First-principles data

Task: estimate the transition-state theory on RPBE//r2SCAN+rVV10 result for the reaction (O)2Ta(NMe2)3* + H2O → (O)2Ta(NMe2)2(OH)* + HNMe2 (co-reactant's ligand exchange; following O-H* + Ta(NMe2)5 → O-Ta(NMe2)4* + HNMe2 and then O-H* + O-Ta(NMe2)4* → (O)2Ta(NMe2)3* + HNMe2; the grafted Ta is bonded to two O of the surface) on amorphous SiO2 with 4.1 × 10¹⁴ OH groups/cm² (1.45 nm² cell) (remark: r2SCAN+rVV10 missed its lab check on barriers; a higher saddle may lie on the way; one patch of a glass that a learned potential made).
Answer: log10 of the rate constant of crossing the barrier in s⁻¹ (from the adsorbed state, 300 °C) 7.0